{"formula": "Si in place of Mo at the MoSi2(110) (tetragonal) / TaN(0001) (WC-type, Ta-terminated) coincidence interface", "case": "4:9 surface-cell coincidence at 0.1° rotation, TaN strained by 2.8% and 2.5%, one antisite atom per 0.71 nm²", "xc": "DFT-r2SCAN", "remark": "not checked against measurements; an idealized interface, with no sites tried inside the TaN; the host has moments that may be an artifact; the conductor would break within itself first", "free-surface segregation energy from a substitutional site in bulk MoSi2 (negative if bound) (antisite atom on the TaN fracture surface) [eV]": -4.90}